Calculated properties

| Formula | Symmetry | Method | Result |
|---|---|---|---|
| CuIn4AlSe8 | P-42m | GW (G0W0@r2SCAN) | computed largest E_g near the Fermi energy 0.840 eV; computed energy gap between occupied and unoccupied states 0.840 eV |
| LiHoSe2 | No. 166 | optPBE-vdW | net spin moment 1.00 μB/atom |